Calculated properties

Formula  Case  Method  Remark  Result
the reaction O2* → 2 O* on Ru(0001) precovered with 2.9 PF3 per nm²  1.02 nm² cell  rev-vdW-DF2  the saddle is mainly another motion than the bond's breaking  O–O distance at the transition state (breaking bond) 1.43 Å; ν‡ (magnitude of the imaginary frequency, fixed slab) 50 1/cm; Q_ads^TS (Bader, net) -0.79 e; ΔE_ZPE‡ for the forward reaction 0.01 eV
a-In–Ga–Zn–O with cation ratio In:Ga:Zn = 1:4:1  Zn atom (bonded to 3 O; to 4 O without the defect; 2.55 Å from the defect) at an O vacancy (charge +2; the missing O was bonded to 1 In, 1 Ga and 1 Zn; nearest metals Ga at 2.4 Å, Zn at 2.6 Å, In at 2.6 Å, Ga at 2.8 Å and Ga at 2.9 Å)  LAK on r²SCAN geometries  such values missed their lab check; a learned potential made the glass  ⁶⁷Zn quadrupole coupling C_Q (eQV_zz/h) 57.0 MHz